Simulation summary

When Co4 Cu2 Ni1 (C2/m, #12) is calculated with hybrid DFT (HSE06) (remark: doubtful), the formation energy per atom is -0.09 eV/atom.
We ran SOGGA on a sheet of SnSb3Te6 (Cm) (1 layer) (remark: doubtful: it includes the strain energy of another functional's geometry) and found that its formation energy per atom is -0.08 eV/atom.
We ran DFT-PBEsol on P1 Ru1 Ti1 (P-62m, #189) and found that its formation energy per atom is -1.10 eV/atom.
When Ag5 Cu3 (C2/m, #12) is calculated with hybrid DFT (HSE06) (remark: doubtful: it includes the strain energy of another functional's geometry), the formation energy per atom is 0.06 eV/atom.
We ran DFT (r2SCAN) on B4 Ga3 P7 (I-4m2, #119) and found that its formation energy per atom is -0.28 eV/atom.
We ran optB88-vdW on SrCuBiSe3 (P21/m) (remark: doubtful: it includes the strain energy of another functional's geometry) and found that its formation energy per atom is -0.87 eV/atom.
When Ir5 Ta4 (I4/mmm, #139) is calculated with hybrid DFT (HSE06) (remark: doubtful: the cell's symmetry or starting geometry may have kept it from a lower structure), the formation energy per atom is -0.74 eV/atom.
When Bi3 S4 Sb3 Te5 (P1, #1) is calculated with SCAN (remark: doubtful: it includes the strain energy of another functional's geometry), the formation energy per atom is -0.16 eV/atom.
When BaPb2Br3I3 (P-6) is calculated with DFT (LDA) (remark: doubtful: it includes the strain energy of another functional's geometry), the formation energy per atom is -1.50 eV/atom.
We ran r2SCAN+rVV10+SOC on Al1 Ga4 P4 Sb1 (Cm, #8) (remark: doubtful: it includes the strain energy of another functional's geometry) and found that its formation energy per atom is -0.45 eV/atom.
We ran MACE-MPA-0 (machine-learned potential) on Al2 Co2 Ni1 Pt1 (P4mm, #99) and found that its formation energy per atom is -0.42 eV/atom.
When Al1 Ca2 Cu3 Ge4 (P-4m2, #115) is calculated with DFT (r2SCAN), the formation energy per atom is -0.42 eV/atom.